First-principles data

According to HSE03, trigonal BaPb2Ti3O9 in #156 has a computed band gap of 3.62 eV.